{"formula": "LaSc3Al8", "sg": "P3m1", "case": "Nb substituting for Sc (next to 12 Al, 1 La and 3 Sc), 1 in 9", "xc": "r2SCAN", "unit cell dimension a [Å]": 5.404, "unit-cell parameter c [Å]": 8.984, "⟨d⟩ from the doped site to its 16 NNs [Å]": 3.156, "volumetric strain based on volume per atom [%]": -1.210}
{"formula": "Au3Hf2(110) slab", "sg": "P4/nmm", "case": "9.9 Å film", "xc": "r2SCAN", "average nearest-neighbor distance [Å]": 2.810, "slab thickness d between the centres of the outermost atoms [Å]": 7.665, "minimum interatomic distance [Å]": 2.728}